First-principles data

- OH-covered m-HfO2(-111) (terminal hydroxyls: 2.3 nm⁻², bridging hydroxyls: 2.3 nm⁻²), HfCl4 adsorbed on a full inhibitor layer of butanethiol (bound by BuSH + OH* → C4H9S* + H2O; 3.8 per nm²), less one molecule per cell,, 1.31 nm² surface unit cell, gas-phase pressure of 10 Pa: transition-state theory on HSE06-D3(BJ)//r²SCAN+rVV10 (remark: not checked against measurements; with estimated vibrations) log10 θeq of the intact molecule at 250 °C, neglecting reactions 0.0
- clean TiN(100), tricarbonyl(trimethylenemethane)ruthenium adsorbed on a full inhibitor layer of benzoic acid (bound by PhCOOH → C7H5O2* + ½ H2; 5.6 per nm²), 1.78 nm² surface unit cell, gas-phase pressure of 10 Pa: transition-state theory on optB88-vdW//r²SCAN+rVV10 (remark: not checked against measurements; with estimated vibrations) log10 θeq of the intact molecule at 250 °C, neglecting reactions -9.4
- bare Cu(111), (tert-butylimido)tris(dimethylamido)tantalum adsorbed on a full inhibitor layer of aniline (bound by aniline → C6H6N* + ½ H2; 5.4 per nm²), 1.48 nm² cell, gas at 10 Pa: transition-state theory on r²SCAN+rVV10 (remark: not checked against measurements; with estimated vibrations) log10 θeq of the intact molecule at 250 °C, neglecting reactions -10.1
- amorphous SiO2 with 4.1×10¹⁴ OH/cm², Co(CO)3(NO) adsorbed on a full inhibitor layer of (dimethylamino)trimethylsilane (bound by SiMe3(NMe2) + H* → SiC3H9* + C2H7N; 2.8 per nm²), less one molecule per cell,, 1.45 nm² surface unit cell, gas-phase pressure of 10 Pa: transition-state theory on HSE06-D3(BJ)//r²SCAN+rVV10 (remark: not checked against measurements; its electronic state is in doubt; one patch of a glass that a learned potential made; the slab has a lower form; with estimated vibrations) log10 θeq of the intact molecule at 250 °C, neglecting reactions -8.3